Crystal, Case, Method, Result
gas-phase protolysis Sc(Me-amd)Cp2 + HCl → ScCp2Cl + HMe-amd, "HMe-amd: N,N'-dimethylacetamidine, Me-amd: N,N'-dimethylacetamidinate", ωB97X-D3(BJ), "Sc–N bond distance (reacting bond, first reactant) 2.18 Å; first-reactant Mayer bond order for the Sc–N bond that undergoes reaction 1.16; q_Hirshfeld(Sc) in the first reactant 0.42 e; second reactant's reacting H–Cl bond length 1.28 Å; H-Cl Mayer BO (reacting bond, reactant 2) 0.99"
the intermediate in the aqueous cleavage of the Sc-N bond of ScCl2(H2O)-NHSc(OH)2(H2O) (a cluster model of ScN) by H3PO4, "3 further explicit waters, etchant at 1 mol/L, a path on which the metal first binds the new group; at this point: with the bond whole and a new group other than water on the metal", B3LYP-D4/C-PCM, Sc-N bond distance (bond to the leaving group) 2.226 Å